DFT results

1. 4H-SiC, Nb(Si) defect, 4H polytype, quasi-cubic (k) Si site, charge -1, 2 unpaired electrons, no free-carrier scattering, 1e20 defects/cm³, averaged over directions: r²SCAN + T-matrix and Boltzmann transport (remark: this method missed its lab check on dopants that give free carriers; the defect's scattering is probably a little low; leaves out scattering by the defect's spin or reorientation; rough, as its electronic state depends on the k-points) 200 K lattice thermal conductivity 253 W/mK, 400 K lattice thermal conductivity 123 W/mK, 600 K lattice thermal conductivity 85.6 W/mK
2. β-Ga2O3 (C2/m), interstitial Al, charge +3, no free-carrier scattering, 1e20 defects/cm³, averaged over directions: PBEsol (partly with r²SCAN force constants) + T-matrix and Boltzmann transport (remark: the same calculation in r2SCAN missed its lab check on dopants that give free carriers; the defect's scattering is probably a little low) 200 K lattice thermal conductivity 16.2 W/mK, 400 K lattice thermal conductivity 8.95 W/mK, 600 K lattice thermal conductivity 6.37 W/mK
3. ZnInGaO4 (R3m), Ce on Ga's site, ordered model, charge +1, no free-carrier scattering, 1e20 defects/cm³, averaged over directions: r²SCAN + T-matrix and Boltzmann transport (remark: this method missed its lab check on dopants that give free carriers; the defect's scattering is probably a little low; the real, disordered material conducts heat much less well) 200 K lattice thermal conductivity 30.0 W/mK, 400 K lattice thermal conductivity 13.9 W/mK, 600 K lattice thermal conductivity 9.13 W/mK
4. β-Si3N4 (#176), Pb(Si) defect, neutral, 1e20 defects/cm³, averaged over directions: PBEsol (partly with r²SCAN force constants) + T-matrix and Boltzmann transport (remark: the same calculation in r2SCAN missed its lab check; this method makes the pure crystal's conductivity far too high) 200 K lattice thermal conductivity 53.5 W/mK, 400 K lattice thermal conductivity 39.3 W/mK, 600 K lattice thermal conductivity 30.7 W/mK
5. monoclinic HfO2 (#14), Cu(Hf) defect, charge -2, 1 unpaired electron, Cu relaxed off the site, no free-carrier scattering, 1e20 defects/cm³, averaged over directions: HSE06 (partly with r²SCAN force constants) + T-matrix and Boltzmann transport (remark: the same calculation in r2SCAN missed its lab check on dopants that give free carriers; the defect's scattering is probably a little low; leaves out scattering by the defect's spin or reorientation; the host's anharmonic force constants fit less well than usual) 200 K lattice thermal conductivity 15.1 W/mK, 400 K lattice thermal conductivity 8.10 W/mK, 600 K lattice thermal conductivity 5.73 W/mK